Computed values

[SCAN] AlB2-type hafnium diboride (P6/mmm): electronic density of states near the Fermi level (within about 0.4 eV) = 0.095 states/eV per atom
[PBEsol] Al₂AsInP₂ (I4̄m2): static dielectric constant = 11.9
[PBEsol] B₂CdGeO₆ (R3̄): lowest zone-center optical phonon frequency (negative if imaginary) = 138.2 cm-1, mean high-frequency relative permittivity = 3.737, long-wavelength index of refraction (isotropic average) = 1.933, birefringence (ne − no) = -0.136
[r2SCAN] Ag2HgHfSTe3 (Cm): harmonic average of the effective mass of holes over crystal directions = 0.514 m_e
[PBEsol] MoNi₂Pt₂ (C2/m): bulk elastic modulus = 275 GPa
[r2SCAN] GeTiO4 (P21/c): average distance from the Ti site to its 6 nearest neighbors = 1.955 Å
[HSE06] PRb₃Se₄ (I4̄3m): calculated Eg^dir = 3.041 eV
[PET-OMAD-S (machine-learned potential)] CdHgSTe (Cm): G_Hill = 14.05 GPa, Hill Young's modulus EH = 38.37 GPa, isotropic Poisson ratio (VRH) = 0.366, polycrystalline longitudinal elastic wave velocity vl = 3.154 km/s, transverse wave speed cT in a polycrystalline solid = 1.451 km/s, Debye temperature from elastic wave velocities = 157.7 K
[vdW-DF3-opt1] Ga₂Hf₃InIr₃Mg₃ (Imm2) (remark: doubtful): harmonic average of the effective mass of holes over crystal directions = 0.542 m_e
[r2SCAN+D3(BJ)] S₇Se₃Sn₃Ti₂ (P3m1) (remark: without LO-TO splitting): highest phonon wavenumber at q = 0 (without LO–TO splitting) = 372 cm-1
[HSE06] Si₂TiV (Immm): calculated bandgap = 0.00 eV
[r2SCAN+D3(BJ)] Mg4SiGeO8 (F-43m) (remark: doubtful: it includes the strain energy of another functional's geometry): E_form = -2.85 eV per atom
[r2SCAN] HfRuTi₂ (P4/mmm): electronic density of states near the Fermi level (within about 0.2 eV) = 1.025 states/eV per atom, Fermi-surface average of vF = 3.132 10⁵ m/s, polarization-averaged intraband plasma energy = 4.450 eV, ħω_p,ab = 4.778 eV, Drude plasma energy ħω_p along the c axis = 3.709 eV, mean ρ0 × λ over crystal directions = 9.734 10⁻¹⁶ Ω m²
[PET-OMat-S (machine-learned potential)] BiCa (P6₃/mmc), +1.6% (0001) biaxial strain: strain-induced change in total energy = 4.647 meV per atom, mean in-plane stress σ∥ (positive = tensile) = 1.271 GPa
[PET-MAD-S 1.6 (machine-learned potential)] cesium hexachloroniobate(V) (R3̄), under 6 GPa (remark: without LO-TO splitting): highest phonon wavenumber at q = 0 (without LO–TO splitting) = 387 cm-1
[PET-OMat-S+D3(BJ) (machine-learned potential)] ordered Hf₀.₅Zr₀.₅O₂ (P4̄2₁m): V/N = 12.7 Å3/atom
[PET-OMAD-S (machine-learned potential)] CaMgSn (P6₃mc): bulk elastic modulus = 39 GPa
[r2SCAN] L12 Fe₃Pt (Pm3̄m), -2.4% (110) biaxial strain: calculated bandgap = 0.00 eV
[PBEsol] V8Au (I4/mmm), -1% biaxial strain in the (001) plane (remark: without LO-TO splitting): highest phonon wavenumber at q = 0 (without LO–TO splitting) = 346 cm-1
[MACE-MPA-0 (machine-learned potential)] Ta4Nb5 (P-3m1): V/N = 18.3 Å3/atom
[PBEsol] Mg₄SnZn (P4/mmm): lowest zone-center optical phonon frequency (negative if imaginary) = 89.36 cm-1, ab-plane electron-phonon resistivity at 300 K = 9.630 micro-ohm cm, e-ph resistivity at 300 K (I ∥ c) = 11.18 micro-ohm cm, λep = 0.251, 300 K electron mean free path = 17.55 nm
[MACE-MPA-0 (machine-learned potential)] GeTa₂V₃ (R3̄m): E_form = -0.25 eV per atom
[PBEsol] C₂Hf₃ (P3̄m1) (remark: without LO-TO splitting): highest phonon wavenumber at q = 0 (without LO–TO splitting) = 598 cm-1
[BEEF-vdW] AsCuIn₂Te₂ (I4̄m2): G_Hill = 19.45 GPa, Hill Young's modulus EH = 50.35 GPa, c11 = 71.17 GPa, c12 = 19.06 GPa, c13 = 32.30 GPa, c33 = 57.54 GPa